First-principles data

Formula  Symmetry  Case  Theory  Remark  Result
the aqueous half-reaction [TiOF2(OH)2]²⁻ + H2O + H⁺ + e⁻ ⇌ [TiF2(OH)3(H2O)]²⁻  -  -  ωB97M-V/SMD//B3LYP-D4 with no outer waters  this method missed its lab check; the method's mean absolute error on like measurements is 0.49 V  standard-state reduction potential referenced to SHE -0.78 V
CoAl (cobalt aluminide)  Pm3̄m  fully relaxed (123)[1̄1̄1] shear deformation  DFT-PBEsol  -  shear stress (true) at 42% applied shear strain 12.3 GPa
Sn atom occupying an W site in amorphous Ru₄₆W₂₈N₂₆  -  site-averaged  RPBE on r2SCAN geometries  not checked against measurements; a learned potential made the glass; only 2 sites gave a value  formation energy of the substitutional atom, bulk Sn and W references 1.68 eV
the gas-phase protolysis TaH3Cp2 + N2H4 → TaH2(NH2NH)Cp2 + H2  -  -  ωB97M-V//ωB97X-D3(BJ)  this method missed its lab check on transition metals' reaction enthalpies  ΔH_r(T = 298 K) 18.2 kJ mol⁻¹; ΔG_rxn (100 °C, 1 bar) 33.5 kJ mol⁻¹; ΔG_rxn (200 °C, 1 bar) 37.6 kJ mol⁻¹; ΔG_rxn (300 °C, 1 bar) 41.3 kJ mol⁻¹; ΔG_rxn (400 °C, 1 bar) 44.9 kJ mol⁻¹
the reaction chd* → cyclo[CH2CHCHCHCHCH]* + H* on Mo/Si-terminated tetragonal MoSi2(110)  -  chd: 1,3-cyclohexadiene  r2SCAN+rVV10//rev-vdW-DF2  the same calculation in rev-vdW-DF2 missed its lab check; the barrier may be too low, as DFT didn't follow the whole path  activation barrier relative to the adsorbed reactant 1.17 eV; E_TS relative to the gas-phase reactant -0.92 eV
rutile tin dioxide  P4₂/mnm  N on the O site complexed with In on the Sn site, charge +3, C1 symmetry, local vibrational mode: the 2nd highest of 2 found about its light atoms, an asymmetric O-N-O stretch  DFT-r2SCAN  its lab check passed, but had no case like this  Δω_harm (¹⁴N → ¹⁵N at the defect N) -15.7 cm-1; ¹⁶O → ¹⁸O isotope shift of the harmonic frequency for an O atom 1.38 Å from the defect N atom -10.0 cm-1
surface-hydroxylated anatase TiO₂(001) (4.7 OH_t/nm²)  -  Cl atom (bonded to Si) of intact adsorbed Si(nPr)Cl3, θ = 0.78 nm⁻²  PBEsol ΔSCF on r2SCAN+rVV10 geometries  not checked against measurements; the real surface's full reconstruction is left out  ΔBE(Cl 2p3/2) relative to Cl bonded to Si in gas-phase Si(nPr)Cl₃ -1.36 eV
GaP (gallium phosphide)  -  vacant P site complexed with Si on the Ga site, charge -1, spin 1/2, about C1 symmetry, nucleus: Ga with 3 P at 2.39 to 2.41 Å, with the most spin  r2SCAN on HSE06 geometries  a lower, rearranged state exists; the isotropic part lacks core polarization; in a test radical the isotropic part was over 25% off the all-electron value  ⁶⁹Ga isotropic hyperfine coupling 2222 MHz; ⁶⁹Ga anisotropic hyperfine parameter b (A∥ = a + 2b) 72.1 MHz
hydroxylated (0001) surface of α-Al₂O₃ with a bridging OH density of 15.3 nm⁻²  -  C atom (in C2CoO2; bonded to O and Co; one of 2 alike) of the adsorbed product of the step O-H* + CoCp(CO)2 → O-Co(CO)2* + CpH, θ = 0.73 nm⁻²  r2SCAN on r2SCAN+rVV10 geometries  the product may have lower forms; less sure, as electrons probably drifted into a level that the hole pulls down  C Bader charge (core-hole state, incl. hole charge) 0.42 e; ΔN_Bader of the adsorbate (core-hole state minus ground state, overestimates charge transfer) 0.39
hydroxylated (1̄11) surface of monoclinic ZrO₂ with 4.5 bridging OH groups per nm²  -  C atom (in C5H7O2; bonded to O and 2 C; one of 2 alike) of reacted acetylacetone (enol) (split into C5H7O2 (on Zr) and H (on O)), θ = 0.75 nm⁻²  PBEsol ΔSCF on r2SCAN+rVV10 geometries  not checked against measurements; other products may be lower; less sure, as electrons probably drifted into a level that the hole pulls down  C 1s XPS binding-energy shift w.r.t. C bonded to O and 2 C in gas-phase 2,4-pentanedione (Hacac), bond lengths C-O 1.25 Å and C-C 1.43 to 1.50 Å -1.22 eV
bare (010) face of beta-Ga₂O₃  -  surface Ga atom (bonded to 5 O; 1.7 Å below the adsorbate-free surface's top heavy atom) beside reacted TaCl5 (split into Cl4Ta (on Ga and O) and Cl (on Ga)), θ = 0.73 nm⁻²  HSE06 ΔSCF on r2SCAN+rVV10 geometries  its lab check passed, but had no case like this; the surface is metastable, as it has a lower form; its calibration, in a metal, may not carry over; other products may be lower  Ga 2p3/2 core ionization energy (relative to the vacuum level of the surface with no adsorbate, calibrated using one experimental peak) 1123.66 eV
pristine Ag(111)  -  ordered monolayer of the alkyne C20H38 (R-C≡CH → RCC* + ½ H2, R = octadecyl), packing density 3.97 molecules/nm², 2 per supercell  r2SCAN+rVV10 on rev-vdW-DF2 geometries  not checked against measurements  energy of reaction per attached molecule starting from the unfunctionalised substrate and the gas (negative if downhill) -1.70 eV; bare-surface work function Φ_0 4.55 eV
gas-phase conversion of BBr(OH)₂ to B(OH)₃ via protonolysis by H₂O with release of HBr  -  -  PW6B95-D3(BJ)//ωB97X-D3(BJ)  -  ΔH_r(T = 298 K) -53.1 kJ mol⁻¹
RhCl(CO)₂ on Al/Rh-terminated RhAl(110) with 5.9 preadsorbed CH₃ per nm²  -  1.01 nm² of surface per periodic cell  optB88-vdW//rev-vdW-DF2  the same calculation in rev-vdW-DF2 missed its lab check on clean surfaces; it may split as it lands; an adsorbed state may be short-lived  change in adsorbate binding energy from the clean surface (positive = weakened, negative = strengthened) 0.62 eV
bare Ru(0001) surface  -  band of the C-C stretch of CH3 bonded to C (mixed with the rock of CH3 bonded to C; symmetric N-C stretch of CH bonded to two C and N; the 2nd highest in wavenumber of 4 such; one mode per cell) at the reacting site after the step SiH3(NiPr2) → SiH3* + NiPr2*, cell covering 1.0 square nanometres  r2SCAN+rVV10  not checked against measurements; the product may have lower forms  out-of-plane IR intensity per cell 1.9 km/mol
BPSG oxide with atomic ratios B/Si = 3/14 and P/Si = 2/14 (simulation cell Si₂₈B₆P₄O₇₅)  -  reaction B-O + HBr → B-Br + H-O of one molecule with one B-O bond, attack on the B of one BO3 unit, at a 1.35 Å bond selected for a low-lying product, leaving O shared by 1 B and 1 Si at an angle of 134°  rev-vdW-DF2 on r2SCAN+rVV10 geometries  barely checked against measurements; the glass is a bond-switching model; probably about 0.2 eV too low, to judge by coupled cluster on molecules; the attacked bond doesn't fully break  barrier height ΔE‡ relative to the infinitely separated molecule and glass 0.95 eV; E_a (from the molecule's lowest state next to the bond) 0.67 eV
bare m-HfO₂(1̄11)  -  reaction H2 → H* + H* (dissociative adsorption), calculated in a cell of 1.31 square nanometers  RPBE//r2SCAN+rVV10  r2SCAN+rVV10 missed its lab check on barriers  activation energy from the adsorbed state 0.87 eV; transition-state energy relative to the separated reactants 0.91 eV; E_a,rev 0.37 eV; largest energy rise from any state to any later state along the reaction coordinate 0.91 eV
bare Rh(111) surface  -  band of the symmetric Rh-O stretch of O bonded to C and three Rh (mixed with the motion of the slab's own bonds; skeletal bend at Rh bonded to O and 9 Rh; one mode per cell) at the reacting site before the step OMe* → O* + CH3* (earlier: OMe is adsorbed alone), cell covering 1.0 square nanometres  r2SCAN+rVV10  -  d_avg of the bonds involved in the stretching mode 2.125 Å; bond-projected interatomic force constant in Cartesian coordinates 4.7 eV/Å²; contribution of the assigned motion to the band 56 %
amorphous phase of InGaZnO₄ (3 K/ps quench)  -  Ga atom (bonded to 4 O; 3.21 Å from the defect) at an O vacancy holding one H (charge +1; as H on metal; the missing O was bonded to 2 In and 2 Zn; nearest metals Zn at 1.9 Å, In at 2.0 Å, Zn at 2.3 Å, In at 2.4 Å and Ga at 3.4 Å)  DFT-r2SCAN  such values missed their lab check; a learned potential made the glass  ⁷¹Ga C_Q -13.1 MHz; quadrupolar asymmetry parameter η_Q 0.80
bare GaN(101̄0) surface  -  Si atom (in Cl2HSi; bonded to H and 2 Cl, and to N of the surface) of reacted SiHCl3 (split into Cl2HSi (on Ga and N) and Cl (on Ga)), θ = 1.01 nm⁻²  PBEsol ΔSCF on r2SCAN+rVV10 geometries  not checked against measurements; other products may be lower  Si 2p3/2 XPS chemical shift with respect to Si bound to H and 3 Cl in gas-phase SiHCl₃ -2.00 eV
gas-phase conversion of RuH₂(PF₃)₄ to RuHCl(PF₃)₄ via protonolysis by HCl with release of H₂  -  -  ωB97M-V//ωB97X-D3(BJ)  this method missed its lab check on transition metals' reaction enthalpies  ΔH_r(T = 298 K) -11.8 kJ mol⁻¹; ΔG_rxn (100 °C, 1 bar) -1.3 kJ mol⁻¹; ΔG_rxn (200 °C, 1 bar) 1.3 kJ mol⁻¹; ΔG_rxn (300 °C, 1 bar) 3.8 kJ mol⁻¹; ΔG_rxn (400 °C, 1 bar) 6.1 kJ mol⁻¹
SiH₂I₂ on the Si-terminated TiSi₂(111) slab (Strukturbericht C54, initial Br adatom density 8.8 per nm²)  -  1.36 nm² of surface per periodic cell  r2SCAN+rVV10//rev-vdW-DF2  the same calculation in rev-vdW-DF2 missed its lab check on clean surfaces; the surface itself rearranges; the layer rearranges into a lower form than its reference; a pose with a barely broken bond is lower; an adsorbed state may be short-lived; it may split as it lands; the layer has a lower arrangement that the search missed; the search may have missed a lower arrangement of the layer; may include a further rebuilding of the surface; the layer is metastable; it binds differently on the clean surface  change in adsorbate binding energy from the clean surface (positive = weakened, negative = strengthened) 0.07 eV
zinc-blende GaAs  F-43m  Mg on Ga's site next to Se on As's site, in its lowest form at each charge  DFT-r2SCAN  -  relaxation volume ΔV_rel of the 0 charge state 8.9 Å³; strain derivative of the formation energy in charge state 0 under tensile biaxial strain in the (001) plane -46 meV/%; lowest slope of formation energy vs. tensile strain among defect orientations, uniaxial stress along [110], charge 0 -26 meV/%; strain sensitivity of the defect formation energy under [110] uniaxial tensile stress, signed maximum over orientations (q = 0) -19 meV/%
the reaction Al(C2H5)F* → Al(C2H5)* + F* on Al/Ru-terminated RuAl(110)  -  -  harmonic transition-state theory on RPBE//rev-vdW-DF2  -  log10 of the rate constant of the forward reaction in s⁻¹ at 200 °C 8.6; log10 of the rate constant of the forward reaction in s⁻¹ at 300 °C 9.6; log10 of the rate constant of the forward reaction in s⁻¹ at 400 °C 10.2; log10 of the reverse reaction rate per site in s⁻¹ at unit coverages and 300 °C 13.1